Simulation summary

Within r2SCAN ΔSCF, an In atom (neighbours O at 2.08, 2.11, 2.13, 2.16 and 2.18 Å; nearest metal Zn at 3.06 Å) in amorphous InGaZnO4 quenched at 270 K/ps (defect-free, quenched sample 4) (remark: not checked against measurements; a learned potential made the glass) is found to have an In 3d core-level shift (CLS) from the mean In binding energy in the pristine film of 0.18 eV.